Simulation summary

the aqueous cleavage of the Si-Si bond of SiF-Si across the dimer of a nine-atom cage cut from Si(100) and capped with H (a cluster model of silicon) by water, 3 further explicit waters, in pure water, associative path; ωB97M-V/SMD//B3LYP-D4 (remark: this method missed its lab check); overall free-energy barrier ΔG‡ (25 °C, largest climb from the reactants or any earlier minimum) 76.6 kJ mol⁻¹; per-bond log10 TST rate (rate in s⁻¹) in water alone at T = 25 °C -0.6
bare Ir(111) surface, ordered monolayer of the carboxylic acid C13H10O2 (R-COOH → RCOO* + ½ H2, R = biphenyl-4-yl), packing density 3.93 molecules/nm², 2 per supercell; optB88-vdW on rev-vdW-DF2 geometries (remark: not checked against measurements; a thicker slab probably binds a little more strongly); average reaction energy per adsorbate (uncoated surface and gas as reference, negative = favourable) -1.69 eV
non-crystalline SiO2 with F, in reconstructed form, one impact of a neutral 25 eV F atom, normal incidence, impact parameters 0.56 Å to F (1.4 Å deep) and 0.92 Å to Si (2.3 Å deep), slab at 0 K, depth measured from the topmost host atom, positive inward; r²SCAN molecular dynamics (remark: one trajectory, not a mean; a learned potential made the glass); distance from the projectile to the nearest atom at 41.7 fs 1.87 Å; distance from the projectile to the nearest atom at 100.2 fs 1.74 Å; distance from the projectile to the nearest atom at 143.5 fs 1.63 Å; distance from the projectile to the nearest atom at 160.8 fs 1.57 Å; distance from the projectile to the nearest atom at 220.7 fs 1.61 Å
Al(CH2CHCH2)(C2H5)2(ads) → Al(C2H5)2(ads) + CH2CHCH2(ads) on NiAl(100) with Al termination; optB88-vdW//rev-vdW-DF2 (remark: the same calculation in rev-vdW-DF2 missed its lab check); barrier height from the adsorbed reactant to the transition state 0.16 eV; E_TS relative to the gas-phase reactant -2.73 eV
wurtzite BeO in P63mc, Pt migration by the interstitial mechanism, path: the lowest for long-range travel within one plane, charge 0; PBEsol (remark: a rival form or path lies close; not checked against measurements); pressure derivative of the migration barrier, dE_m/dP -0.5 Å3; slope of migration energy vs. tensile biaxial strain in the (001) plane 76 meV/%; minimum strain derivative of the migration barrier over orientations, uniaxial stress along [100] (tensile strain positive) 10 meV/%; largest (most positive) strain coefficient of the migration energy among orientations, under uniaxial tension along [100] 46 meV/%
elementary step SiH2Cl2* → SiH2Cl* + Cl* on the Co/Si-terminated CoSi(100) surface precovered by 0.6 iPr-dad nm⁻², 1.56 nm² cell, iPr-dad: 1,4-diisopropyl-1,4-diazabutadiene; r²SCAN+rVV10//rev-vdW-DF2 (remark: the same calculation in rev-vdW-DF2 missed its lab check on clean surfaces' barriers; the barrier may be far too high, as the path may not begin at the reactant's lowest pose; the slab's lower magnetic state isn't used; the clean surface's value is doubtful; the clean surface's cell may differ in width); coverage-induced shift of the transition-state energy from its clean-surface value, both relative to the gas phase -0.23 eV
polar dissociation of an isolated TaF4(NH2) molecule to TaF3(NH2)⁺ and F⁻ by electron impact; CCSD(T)//ωB97X-D3(BJ) (remark: not checked against measurements); thermochemical onset at 0 K 9.72 eV
anatase TiO2, chromium replacing titanium, spin magnetic moments of 2 and 3 μB in charge states 0 and -1, respectively; HSE06 (remark: the carrier changes its orbital on the way; such barriers missed their lab check, and real ones can be far lower); classical barrier for electron capture at charge state 0 (configuration-coordinate diagram) 0.10 eV; electron capture barrier from Marcus theory (initial charge state 0) 0.13 eV
S transport along the coincidence interface of Cu(111) with Ru(0001), 13:12 coincidence cell, rotation angle 16.1°, Ru strained by -2.7% and -2.7%; RPBE (remark: the same calculation in r2SCAN missed its lab check; an idealized interface); activation energy for migration of the S–vacancy pair on Cu sites along [-101] 1.05 eV; activation energy for migration of the S–vacancy pair on Cu sites along [1-21] 1.05 eV; energy barrier for S interstitial or interstitialcy migration along [-101] 0.94 eV; energy barrier for S interstitial or interstitialcy migration along [1-21] 0.94 eV
reaction Rh(acac)(cod)* → Rh(cyclo[CCH2CH2CHCHCH2CH2CH])(acac)* + H* on Rh(211) precovered with 7.9 NH per nm², 1.78 nm² cell, acac: acetylacetonate, cod: 1,5-cyclooctadiene; optB88-vdW//rev-vdW-DF2 (remark: the same calculation in rev-vdW-DF2 missed its lab check on clean surfaces' barriers; the surface itself rearranges; the layer rearranges into a higher form than its reference, and a lower one may exist; the clean surface was searched harder than the layer; it binds differently on the clean surface); coverage-induced shift of the transition-state energy from its clean-surface value, both relative to the gas phase 2.96 eV
reaction RuCp2* + H* → Ru(Cp)* + CpH* on Ru(10-15) precovered with 11.8 H per nm², surface cell area 1.69 nm²; harmonic transition-state theory on r²SCAN+rVV10//rev-vdW-DF2 (remark: the same calculation in rev-vdW-DF2 missed its lab check on clean surfaces' barriers; an adsorbate's ring lies on the surface, and has nearly left its metal; the barrier may be far too high, as the path may not begin at the reactant's lowest pose; the barrier may be too low, as DFT didn't follow the whole path; DFT didn't follow the whole path; may be too fast, as any rise to the separated fragments isn't counted); 200 °C forward rate constant per site at unit coverages, log10(k/s⁻¹) -5.2; 300 °C forward rate constant per site at unit coverages, log10(k/s⁻¹) -1.8; 400 °C forward rate constant per site at unit coverages, log10(k/s⁻¹) 0.5
Ta2N in P-3m1, no. 164, freestanding NW (wire axis ∥ [2-1-10], D = 1.15 nm), 24 atoms/cell, cell formula Ta16N8; RPBE on rescaled r²SCAN geometries (remark: not checked against measurements); excess energy with respect to bulk at 0 K 0.803 eV per atom; excess energy per unit nominal surface area at 0 K 2.72 J/m²
Si0.5Ge0.5(100) 2×1 with a single F bonded to each dimer atom, etch step (*Si)SiF3 + F(g) → *Si• + SiF4(g) (F• breaking the last Si-Si back bond; once the site has reacted with 2 F2), site with one Si initially bonded to three F (1.56, 1.58, 1.59 Å) and one Si (2.34 Å), cell area 1.22 nm²; r²SCAN+rVV10 (remark: this method missed its lab check on barriers; no saddle was found; one random arrangement of the alloy; semilocal DFT tends to lower or remove radicals' barriers); ΔE‡ relative to the initial state 0.00 eV
clean (-111)-oriented monoclinic HfO2 surface, Pt atom (bonded to 8 C) of intact adsorbed Pt(MeCp)Me3, surface coverage 0.76 nm⁻²; r²SCAN ΔSCF on r²SCAN+rVV10 geometries (remark: its lab check passed, but had no case like this; its calibration, in a metal, may not carry over; less sure for a transition metal in a compound); Pt 4f7/2 binding energy (referenced to the vacuum level of the adsorbate-free surface, calibrated to one measured line) 79.06 eV
α-Al2O3, interstitial iron, defect charge +1, spin magnetic moment 3 μ_B; HSE06; on-site IFC of Fe (softest axis) 16.1 eV/Å²; on-site force constant of Fe along the intermediate principal axis 16.5 eV/Å²; on-site IFC of Fe (stiffest axis) 25.7 eV/Å²
Ni on Si's site near the interface of pseudomorphic Si0.75Ge0.25 on Si(001), 2.1 Å into the Si0.75Ge0.25 from interface 1, at a site bonded to 4 Si; HISS (remark: one site in one model; one charge is only metastable); trap energy E_T − E_V for the +1/0 transition, with respect to the Si0.75Ge0.25 valence band -0.15 eV